DFT results

At the r2SCAN+rVV10 level, parallel-stacked bilayer GaS halfway between the AbbA BccB and AbbA CaaC stackings (sites lettered from the bottom, anions in capitals, doped by two symmetric gates, carriers at 300 K, atoms held fixed) (remark: not checked against measurements) shows an electronic free energy relative to AbbA BccB stacking with 3×10¹³ electrons per cm² of 13.26 meV per unit cell.